Calculated properties

MACE-MPA-0 (machine-learned potential) predicts that Ti<sub>3</sub>CoIr<sub>2</sub>Rh<sub>3</sub>Al<sub>3</sub> [Imm2, no. 44] (remark: doubtful: it relaxed to a cell whose proportions differ from the given one's by over 8%) has a bulk elastic modulus of 216 GPa. DFT-r2SCAN gives CdZn2HgTe4 [I-4] a bulk elastic modulus of 45 GPa. MACE-MPA-0 (machine-learned potential) predicts that SrBiAs [Cmcm, no. 63] has a bulk elastic modulus of 34 GPa. DFT-PBEsol gives Zr<sub>4</sub>Cr<sub>2</sub>Ti<sub>5</sub>Mn [Amm2, no. 38] a bulk elastic modulus of 129 GPa. DFT-r2SCAN predicts that Gd<sub>7</sub>RuI<sub>12</sub> [R-3, no. 148] (remark: doubtful: the cell isn't fully relaxed) has a bulk elastic modulus of 18 GPa. DFT-PBEsol predicts that Ba2CaTaO6 [C2/m] has a bulk elastic modulus of 112 GPa. HSE06+D3(BJ) gives Ga<sub>2</sub>Se<sub>5</sub> [C2/m, no. 12] a bulk elastic modulus of 28 GPa. MEAM (force field) gives Cr<sub>2</sub>Co [I4/mmm, no. 139] (remark: doubtful: it relaxed to a cell whose proportions differ from the given one's by over 8%) a bulk elastic modulus of 176 GPa. MACE-MPA-0 (machine-learned potential) gives MnCoPt2Pd2Ni10 [I4/mmm] a bulk elastic modulus of 199 GPa. MACE-MPA-0 (machine-learned potential) predicts that Ag4ZnCdAl2Te8 [C2] has a bulk elastic modulus of 38 GPa. DFT-r2SCAN gives LiPtPd<sub>2</sub> [Cmmm, no. 65] a bulk elastic modulus of 156 GPa. DFT-PBEsol predicts that Ga<sub>8</sub>PAs<sub>6</sub>Sb [Cm, no. 8] has a bulk elastic modulus of 67 GPa. DFT-PBEsol gives Ta<sub>4</sub>FeZn [P4/mcc, no. 124] a bulk elastic modulus of 203 GPa. PET-OMat-S (machine-learned potential) predicts that Pd2Au8InSn [P-1] has a bulk elastic modulus of 122 GPa. DFT-PBEsol gives Pd<sub>2</sub>AuCu<sub>2</sub> [C2/m, no. 12] a bulk elastic modulus of 183 GPa. DFT-PBEsol gives Lu<sub>2</sub>Sc<sub>4</sub>Al<sub>2</sub>N [I4/mmm, no. 139] a bulk elastic modulus of 80 GPa. MACE-MPA-0 (machine-learned potential) gives Li<sub>2</sub>La<sub>4</sub>AgAuO<sub>4</sub>Se<sub>4</sub> [I-42m, no. 121] a bulk elastic modulus of 69 GPa. EAM (force field) predicts that Fe<sub>2</sub>Pt<sub>2</sub>Pd<sub>5</sub> [C2/m, no. 12] has a bulk elastic modulus of 224 GPa. DFT-PBEsol gives Ag4Au2Cu [Immm] a bulk elastic modulus of 140 GPa. SevenNet-l3i5 (machine-learned potential) gives Cu<sub>4</sub>Sn<sub>3</sub>Bi [Pmm2, no. 25] a bulk elastic modulus of 74 GPa. DFT-r2SCAN gives HgAl<sub>2</sub>Se<sub>2</sub> [C2/m, no. 12] a bulk elastic modulus of 20 GPa. MACE-MPA-0 (machine-learned potential) predicts that Hf3Zr5Au8In4 [Amm2] has a bulk elastic modulus of 126 GPa. EAM (force field) predicts that Zr<sub>7</sub>TaCo<sub>2</sub>Ni<sub>2</sub> [Cmm2, no. 35] has a bulk elastic modulus of 135 GPa. DFT-PBEsol gives SrInSnH [P3m1, no. 156] a bulk elastic modulus of 40 GPa. DFT-PBEsol predicts that Cd2SnGeP3As [P1] has a bulk elastic modulus of 66 GPa. DFT-PBEsol gives K<sub>2</sub>CuIrH<sub>6</sub> [P-3m1, no. 164] a bulk elastic modulus of 27 GPa. PET-OMat-S (machine-learned potential) gives AgZnInTe<sub>3</sub> [Cm, no. 8] a bulk elastic modulus of 37 GPa. SevenNet-0 (machine-learned potential) predicts that In<sub>5</sub>P<sub>4</sub>Sb [Cm, no. 8] has a bulk elastic modulus of 48 GPa. PET-MAD-S 1.6+D3(BJ) (machine-learned potential) predicts that Lu<sub>3</sub>ScC<sub>2</sub>F<sub>4</sub> [Cm, no. 8] has a bulk elastic modulus of 115 GPa. DFT-r2SCAN gives NbAu<sub>4</sub> [I4/m, no. 87] a bulk elastic modulus of 174 GPa. DFT-r2SCAN predicts that NaAg3ZrSe3S [R3m] has a bulk elastic modulus of 32 GPa. DFT-PBEsol gives RhAsTe [Pca2<sub>1</sub>, no. 29] a bulk elastic modulus of 135 GPa.